[DFT (r2SCAN)] Rb2Cd2SnTe4 (C2/m), on the lattice of Cs2Cd2SnTe4: ε_∞ (isotropic average) = 6.857, long-wavelength index of refraction (isotropic average) = 2.619
[r2SCAN+D3(BJ)-ATM] Ca2Br3F (Pn-3m): ε_∞ (isotropic average) = 3.106, long-wavelength index of refraction (isotropic average) = 1.762, optical anisotropy Δn (n_e − n_o) = 0.000
[DFT (r2SCAN)] TiSiO4 (Cmmm): ε_∞ (isotropic average) = 5.147, long-wavelength index of refraction (isotropic average) = 2.269
[DFT (r2SCAN)] PbSbO2Cl (Cmcm): ε_∞ (isotropic average) = 5.184, long-wavelength index of refraction (isotropic average) = 2.277; vs observed: refractive index 2.35 (nadorite, at 589 nm)
[EV93] AlSc2F9 (P-3m1): ε_∞ (isotropic average) = 2.098, long-wavelength index of refraction (isotropic average) = 1.448, optical anisotropy Δn (n_e − n_o) = 0.001
[r2SCAN+D3(BJ)-ATM] AlInZnS4 (I-4), +3% biaxial strain in the (100) plane: ε_∞ (isotropic average) = 5.051, long-wavelength index of refraction (isotropic average) = 2.247
[DFT-PBEsol] SrCa3Cl8 (Pm-3m): ε_∞ (isotropic average) = 3.171, long-wavelength index of refraction (isotropic average) = 1.781, optical anisotropy Δn (n_e − n_o) = 0.000
[DFT-PBEsol] WRb3O3F3 (R3): ε_∞ (isotropic average) = 2.538, long-wavelength index of refraction (isotropic average) = 1.593, optical anisotropy Δn (n_e − n_o) = -0.065
[DFT (LDA)] AgK3Cl4 (Cmmm), on the lattice of K3NaCl4: ε_∞ (isotropic average) = 2.830, long-wavelength index of refraction (isotropic average) = 1.682
[DFT-PBEsol] In2BaTe2Se2 (C2): ε_∞ (isotropic average) = 8.153, long-wavelength index of refraction (isotropic average) = 2.855
[DFT (r2SCAN)] ordered Zn0.5Cd0.5Ti2O5 (Amm2): ε_∞ (isotropic average) = 3.856, long-wavelength index of refraction (isotropic average) = 1.964
[DFT-PBEsol] AlAsO4 (Fd-3m): ε_∞ (isotropic average) = 3.492, long-wavelength index of refraction (isotropic average) = 1.869, optical anisotropy Δn (n_e − n_o) = 0.000; vs observed: AlAsO4 (trigonal, P3121): refractive index 1.596 (at 589.6 nm)
[r2SCAN+D3(BJ)-ATM] BiTeF (P63mc), +2% biaxial strain in the (0001) plane, other dimensions held: ε_∞ (isotropic average) = 7.947, long-wavelength index of refraction (isotropic average) = 2.819
[r2SCAN+D3(BJ)-ATM] LiLu2NbO6 (R3): ε_∞ (isotropic average) = 4.022, long-wavelength index of refraction (isotropic average) = 2.006, optical anisotropy Δn (n_e − n_o) = -0.063
[DFT-PBEsol] Ba2MgSe2Cl2 (I4/mmm), on the lattice of Ba2MgS2Cl2: ε_∞ (isotropic average) = 4.617, long-wavelength index of refraction (isotropic average) = 2.149, optical anisotropy Δn (n_e − n_o) = -0.111
[DFT (r2SCAN)] LuNaTe2 (R-3m): ε_∞ (isotropic average) = 6.540, long-wavelength index of refraction (isotropic average) = 2.557